First-principles data

* ordered Hf0.5Zr0.5O2 [Pc, no. 7], Fe at the Hf position, polar orthorhombic phase, Hf and Zr in alternate (001) planes, charge +2, spin 2, about C1 symmetry, nucleus: Zr with 7 O at 2.01 to 2.35 Å, 3.28 Å from the atom with the most spin: r2SCAN on HSE06 geometries (remark: not checked against measurements; a lower, rearranged state exists; the ground state is unsure) C_Q(⁹¹Zr) 32.6 MHz